Compound  System  Theory  Remark  σ_ion (total, electron impact, 50 eV) [Å²]  σ_ion (total, electron impact, 70 eV) [Å²]  σ_ion (total, electron impact, 100 eV) [Å²]  σ_ion (total, electron impact, 200 eV) [Å²]  σ_ion (total, electron impact, 500 eV) [Å²]  σ_ion (total, electron impact, 1000 eV) [Å²]
gaseous Rh(allyl)(CO)  name: (allyl)(carbonyl)rhodium  binary-encounter-Bethe (BEB) theory on Hartree-Fock orbitals with an ωB97M-V threshold  not checked against measurements; Hartree-Fock's electronic state may differ from DFT's  15.0  16.0  15.9  13.0  7.83  4.80
gaseous TiCpCl  name: chloro(cyclopentadienyl)titanium  binary-encounter-Bethe (BEB) theory on Hartree-Fock orbitals with an ωB97M-V threshold  not checked against measurements; Hartree-Fock's electronic state may differ from DFT's  16.4  17.3  16.8  13.3  7.84  4.76
gaseous Ru(NMe2)3  name: tris(dimethylamido)ruthenium  binary-encounter-Bethe (BEB) theory on Hartree-Fock orbitals with an ωB97M-V threshold  not checked against measurements; its ionization threshold is unsure; Hartree-Fock's electronic state may differ from DFT's  26.7  28.5  28.0  22.5  13.4  8.13
gaseous GeH2(SMe2)  name: (dimethyl sulfide)dihydridogermanium  binary-encounter-Bethe (BEB) theory on Hartree-Fock orbitals with an ωB97M-V threshold  not checked against measurements  13.9  14.1  13.2  9.93  5.58  3.33
gaseous Al(NEtMe)3  name: tris(ethylmethylamido)aluminium  binary-encounter-Bethe (BEB) theory on Hartree-Fock orbitals with an ωB97M-V threshold  not checked against measurements  32.0  34.0  33.2  26.3  15.4  9.30
gaseous HfCl3(NH3)  name: amminetrichlorohafnium  binary-encounter-Bethe (BEB) theory on Hartree-Fock orbitals with an ωB97M-V threshold  not checked against measurements; Hartree-Fock's electronic state may differ from DFT's  15.8  16.5  15.9  12.4  7.15  4.31
gaseous Mo(EtCp)  name: (ethylcyclopentadienyl)molybdenum  binary-encounter-Bethe (BEB) theory on Hartree-Fock orbitals with an ωB97M-V threshold  not checked against measurements; Hartree-Fock's electronic state may differ from DFT's  20.8  21.6  20.8  16.4  9.55  5.78
gaseous Re(OH)3  name: trihydroxorhenium  binary-encounter-Bethe (BEB) theory on Hartree-Fock orbitals with an ωB97M-V threshold  not checked against measurements; Hartree-Fock's electronic state may differ from DFT's  9.12  9.98  10.1  8.54  5.29  3.28
gaseous VMe  name: methylvanadium  binary-encounter-Bethe (BEB) theory on Hartree-Fock orbitals with an ωB97M-V threshold  not checked against measurements; Hartree-Fock's electronic state may differ from DFT's  7.50  7.60  7.24  5.69  3.37  2.06
gaseous MoCp2  name: bis(cyclopentadienyl)molybdenum  binary-encounter-Bethe (BEB) theory on Hartree-Fock orbitals with an ωB97M-V threshold  not checked against measurements; Hartree-Fock's electronic state may differ from DFT's  26.3  27.6  26.7  21.0  12.3  7.44
gaseous HfH2Cl  name: chlorodihydridohafnium  binary-encounter-Bethe (BEB) theory on Hartree-Fock orbitals with an ωB97M-V threshold  not checked against measurements; Hartree-Fock's electronic state may differ from DFT's  8.60  8.74  8.24  6.28  3.58  2.15
gaseous ZrBr3  name: zirconium tribromide  binary-encounter-Bethe (BEB) theory on Hartree-Fock orbitals with an ωB97M-V threshold  not checked against measurements; Hartree-Fock's electronic state may differ from DFT's  15.3  15.6  14.7  11.1  6.26  3.74
gaseous Al(SiH3)2  name: bis(silyl)aluminium  binary-encounter-Bethe (BEB) theory on Hartree-Fock orbitals with an ωB97M-V threshold  not checked against measurements  13.2  12.8  11.6  8.31  4.50  2.64
gaseous MnCl  name: manganese monochloride  binary-encounter-Bethe (BEB) theory on Hartree-Fock orbitals with an ωB97M-V threshold  not checked against measurements; Hartree-Fock's electronic state may differ from DFT's  7.00  7.10  6.76  5.33  3.20  1.97
gaseous Mo(OAc)2  name: bis(acetato)molybdenum  binary-encounter-Bethe (BEB) theory on Hartree-Fock orbitals with an ωB97M-V threshold  not checked against measurements; Hartree-Fock's electronic state may differ from DFT's  15.9  17.7  18.0  15.2  9.36  5.79
gaseous Si(OEt)3  name: triethoxosilicon  binary-encounter-Bethe (BEB) theory on Hartree-Fock orbitals with an ωB97M-V threshold  not checked against measurements  20.6  22.5  22.4  18.3  10.9  6.67
gaseous Mo(Me-amd)2  name: bis(N,N'-dimethylacetamidinato)molybdenum  binary-encounter-Bethe (BEB) theory on Hartree-Fock orbitals with an ωB97M-V threshold  not checked against measurements; Hartree-Fock's electronic state may differ from DFT's  32.2  34.2  33.5  26.8  15.8  9.62
gaseous P(NH2)2  name: diamidophosphorus  binary-encounter-Bethe (BEB) theory on Hartree-Fock orbitals with an ωB97M-V threshold  not checked against measurements  8.48  8.83  8.50  6.65  3.86  2.33
gaseous BEtCl  name: chloro(ethyl)boron  binary-encounter-Bethe (BEB) theory on Hartree-Fock orbitals with an ωB97M-V threshold  not checked against measurements  9.99  10.5  10.1  7.90  4.56  2.75
gaseous YCl2  name: yttrium dichloride  binary-encounter-Bethe (BEB) theory on Hartree-Fock orbitals with an ωB97M-V threshold  not checked against measurements; Hartree-Fock's electronic state may differ from DFT's  10.9  11.0  10.4  7.92  4.51  2.70
gaseous SiPh  name: phenylsilicon  binary-encounter-Bethe (BEB) theory on Hartree-Fock orbitals with an ωB97M-V threshold  not checked against measurements  15.9  16.3  15.5  11.9  6.86  4.13
gaseous AlH(SiMe3)  name: hydrido(trimethylsilyl)aluminium  binary-encounter-Bethe (BEB) theory on Hartree-Fock orbitals with an ωB97M-V threshold  not checked against measurements  16.2  16.4  15.4  11.6  6.50  3.87
gaseous Fe(C2Me2)(CO)3  name: (2-butyne)tricarbonyliron  binary-encounter-Bethe (BEB) theory on Hartree-Fock orbitals with an ωB97M-V threshold  not checked against measurements; its ionization threshold is unsure; Hartree-Fock's electronic state may differ from DFT's  17.5  19.4  19.7  16.8  10.5  6.52
gaseous dmamp  name: 1-dimethylamino-2-methyl-2-propoxyl radical  binary-encounter-Bethe (BEB) theory on Hartree-Fock orbitals with an ωB97M-V threshold  not checked against measurements  17.0  18.5  18.3  14.9  8.85  5.39